First-principles data

- NbMn$_{4}$P$_{5}$ [Pmn2$_{1}$, No. 31], non-spin-polarized: DFT-r2SCAN cell volume per atom 12.3 A^3/atom
- Pr2Mn4GeSiC2 [Amm2]: DFT-r2SCAN cell volume per atom 15.9 A^3/atom
- ScGa5As [P4/mmm]: DFT-r2SCAN cell volume per atom 18.4 A^3/atom
- AlTiSe$_{3}$ [Cmc2$_{1}$, No. 36]: r2SCAN+rVV10 cell volume per atom 21.9 A^3/atom
- Ni$_{4}$Pd$_{5}$Cu [P4/mmm, No. 123]: DFT (LDA) cell volume per atom 12.3 A^3/atom
- GeO [Cmcm], no spin: r2SCAN+rVV10 cell volume per atom 16.0 A^3/atom
- α-NaFeO2-type SrHfN$_{2}$: r2SCAN+rVV10 cell volume per atom 14.2 A^3/atom
- BaZrO2 [P3m1]: DFT-r2SCAN cell volume per atom 17.2 A^3/atom
- Sc$_{2}$InN$_{3}$ [Cmc2$_{1}$, No. 36]: DFT-r2SCAN cell volume per atom 14.6 A^3/atom
- InMo$_{6}$Se$_{8}$ Chevrel phase: DFT-r2SCAN cell volume per atom 21.7 A^3/atom
- Ca$_{2}$WAl [Pmma, No. 51]: DFT-r2SCAN cell volume per atom 29.3 A^3/atom
- Bi$_{2}$Cu$_{2}$Se$_{5}$ [R$\bar{3}$m, No. 166]: r2SCAN+rVV10 cell volume per atom 24.8 A^3/atom